DFT results

When AgAlSeS in Cc, monoclinic is calculated with DFT (r2SCAN), the magnetic moment per atom is 0.00 μB/atom.